When Rb2VIBr5 (Imm2) is calculated with r2SCAN+U+rVV10, the magnetisation is 0.040 T.
We ran r2SCAN+rVV10 on Nb2Se3 (P2_1/m) and found that its magnetisation is 0.011 T and its spin polarisation at Fermi level is -20 %.
When Cu2Br3 (Imm2) is calculated with r2SCAN+rVV10, the magnetisation is 0.044 T and the spin polarisation at Fermi level is -28 %.
When Zn2Pd13 (P-1) is calculated with r²SCAN, the magnetisation is 0.13 T and the spin polarisation at Fermi level is -43 %.
We ran r²SCAN on Hf2Fe5GeB2 (P4/mbm) and found that its magnetisation is 0.25 T and its spin polarisation at Fermi level is -43 %.
We ran r²SCAN on Ta2Ca2O6F (Fd-3m) and found that its magnetisation is 0.083 T and its spin polarisation at Fermi level is 83 %.
We ran r2SCAN+U on HfNpAcO6 (P-31c) and found that its magnetisation is 0.16 T.
When NiTlNaCl6 (P-31c) is calculated with r2SCAN+U+rVV10, the magnetisation is 0.11 T.
When Ir2Zr2Sc (Cmcm) is calculated with r²SCAN, the magnetisation is 0.038 T and the spin polarisation at Fermi level is -10 %.
When Pd2MnSc (Fm-3m) is calculated with r²SCAN, the magnetisation is 0.80 T and the spin polarisation at Fermi level is -3 %.
When Sc2Ru3Cu (R-3m) is calculated with r²SCAN, the magnetisation is 0.11 T and the spin polarisation at Fermi level is 37 %.
When Am6CrSi2S14 (P3) is calculated with r²SCAN, the magnetisation is 0.79 T and the spin polarisation at Fermi level is 100 %.
When Cr6ZrP4 (P-6m2) is calculated with r²SCAN, the magnetisation is 0.057 T and the spin polarisation at Fermi level is -13 %.
When Tl2Cu3CrF12 (C2/m) is calculated with r2SCAN+U, the magnetisation is 0.043 T.
We ran r2SCAN+U on RbIn2PuI6 (R3) and found that its magnetisation is 0.12 T.
When ScTa2P6O21 (P2_1/c) is calculated with r²SCAN, the magnetisation is 0.028 T and the spin polarisation at Fermi level is 100 %.
We ran r²SCAN on AmI2·2H2O (C2/c) and found that its magnetisation is 0.51 T.
When MoTa3Rb2O12 (R-3m) is calculated with r²SCAN, the magnetisation is 0.041 T and the spin polarisation at Fermi level is -98 %.
When CuFr2O2 (I4/mmm) is calculated with r2SCAN+rVV10, the magnetisation is 0.088 T and the spin polarisation at Fermi level is -100 %.
We ran r2SCAN+U on PuRbO3Cl (P2_1/m) and found that its magnetisation is 0.18 T.
We ran r²SCAN on Sc2CeNa3S6 (C2/m) and found that its magnetisation is 0.045 T.
We ran r²SCAN on CuNi9Sb2 (P4/mmm) and found that its magnetisation is 0.12 T and its spin polarisation at Fermi level is -50 %.
We ran r²SCAN on CuPt2Ni9 (P4/mmm) and found that its magnetisation is 0.63 T and its spin polarisation at Fermi level is -72 %.
We ran r2SCAN+U on PtCoSr2O6 (P-1) and found that its magnetisation is 0.48 T and its spin polarisation at Fermi level is -99 %.
We ran r2SCAN+U+rVV10 on CrF5 (C2/c) and found that its magnetisation is 0.16 T.
We ran r²SCAN on TaTi2Sb (Ama2) and found that its magnetisation is 0.27 T and its spin polarisation at Fermi level is -33 %.
When Sc6Fe2Ge (Immm) is calculated with r²SCAN, the magnetisation is 0.11 T and the spin polarisation at Fermi level is -18 %.
We ran r²SCAN on Ag2Ni3Ba (P6/mmm) and found that its magnetisation is 0.10 T and its spin polarisation at Fermi level is -69 %.
We ran r²SCAN on NbFe2Ni8 (C2/m) and found that its magnetisation is 0.89 T and its spin polarisation at Fermi level is -40 %.
When Sr4Ca4Mn5Fe3O24 (P1) is calculated with r2SCAN+U, the magnetisation is 0.40 T and the spin polarisation at Fermi level is 100 %.
We ran r2SCAN+rVV10 on V3TaTe8 (P-6m2) and found that its magnetisation is 0.066 T and its spin polarisation at Fermi level is 10 %.
We ran r2SCAN+U on TlIn2PuI6 (R3) and found that its magnetisation is 0.12 T.